Task: estimate the PBE0 result for the Mg–N complex (Mg_Hf–N_O) in monoclinic hafnium oxide (remark: Mg_Hf–N_O(+3) has rearranged away from the named sites; the host may rearrange around N_O(+3)).
Answer: binding energy (positive if they attract) (Mg_Hf(0) + N_O(+3) → Mg_Hf–N_O(+3)) 3.32 eV